We ran r²SCAN on Zr8Au2GaPd (P422) and found that its density is 8.668 g cm⁻³, its ⟨dNN⟩ is 2.830 Å, its a is 6.776 Å, its cell parameter along the c axis is 5.424 Å and its mean Au-site bond distance (CN = 10) is 2.862 Å.
When rhombohedral Ni2Ru6Sc3Hf (R3m) is calculated with r²SCAN, the average volume per atom is 15.5 Å^3/atom.